Calculated properties

According to GGA-PBEsol, orthorhombic Nb2C (100) (space group Pnma) (21.7 Å film) has a work function of 3.35 eV.
According to GGA-PBE, Mg3ZnTe4 (space group P63mc) has a formation energy of -0.77 eV per atom.
At the r²SCAN level, a (10-10) film of Ru (about 12 Å thick) shows a work function of 4.81 eV.
At the LDA (VWN) level, a (001) thin film of AlN (about 10 Å thick, with B for the outermost Al) shows a density of states within about 0.2 eV of the Fermi level of 0.103 states/eV per atom.
According to GGA-PBEsol, wurtzite GaAs (10-10) (space group P63mc) (6.9 Å film) has an electron affinity of 3.94 eV. Experimentally, GaAs (F-43m) has an electron affinity of 4.07 eV (p-type).
At the revPBE level, orthorhombic CdMgZn2Se2Te2 (space group Cmm2) shows a calculated widest gap near the Fermi level of 0.994 eV and a calculated gap between filled and empty levels of 0.994 eV.
At the GGA-PBEsol level, tetragonal Ti2RuAl3 (space group I-4m2) shows a density of states within about 0.4 eV of the Fermi level of 0.544 states/eV per atom.
At the GGA-PBE level, orthorhombic Al3As2Sb (100) (space group Imm2) (10.3 Å film) (remark: doubtful: it includes the strain energy of another functional's geometry) shows a surface energy of 0.62 J/m².
At the vdW-DF-cx level, an isolated sheet of hexagonal BAs (space group P63/mmc) (4 layers) shows a work function of 5.08 eV.
At the PBE+D3(BJ) level, a (10-10) thin film of BaCl2 (about 14 Å thick) shows an ionization energy of 6.91 eV.
At the r2SCAN0 level, tetragonal TlGaTe2 (space group I4/mcm) shows a calculated band gap of 1.91 eV. In the lab, it shows a band gap of 1.2 eV (indirect).
According to r2SCAN+rVV10, an isolated sheet of rhombohedral SnSb2Se2Te2 (space group R3m) (1 layer) (remark: doubtful: it includes the strain energy of another functional's geometry) has a formation energy of -0.19 eV per atom.